Computed values

According to DD-RSH-CAM, a Ge atom occupying a Si lattice site in α-Si3N4 (6c site, 4-fold coordinated by nitrogen, average site–N distance 1.74 Å) (remark: this charge state isn't settled) has a nearest-neighbor Ge-N distance (charge state +1) of 1.79 angstrom, a displacement of Ge from the lattice site in charge state +1 of 0.12 angstrom, a nearest-neighbor Ge-N distance (charge state 0) of 1.81 angstrom, a displacement of Ge from the lattice site in charge state 0 of 0.03 angstrom, a nearest-neighbor Ge-N distance (charge state -2) of 1.97 angstrom and a displacement of Ge from the lattice site in charge state -2 of 1.58 angstrom.